Computed values

Crystal	Space group	Functional	Result
monoclinic Pd2Ni2TiHf2As4	Pm	DFT-r2SCAN	partial DOS of Hf 5d states at EF per eV and Hf atom 0.18; partial DOS of Ti 3d states at EF per eV and Ti atom 0.37; partial DOS of Ni 3d states at EF per eV and Ni atom 0.16; partial DOS of Pd 4d states at EF per eV and Pd atom 0.072; partial DOS of As 4s states at EF per eV and As atom 0.005; partial DOS of As 4p states at EF per eV and As atom 0.069
monoclinic FeTeO3F	P21/c	r2SCAN+U	3d orbital population per Fe atom (occupied states) 5.6; occupied Fe 3d band centre relative to the VBM -5.75 eV; 5s orbital population per Te atom (occupied states) 1.4; occupied Te 5s band centre relative to the VBM -7.67 eV; 5p orbital population per Te atom (occupied states) 1.8; occupied Te 5p band centre relative to the VBM -4.00 eV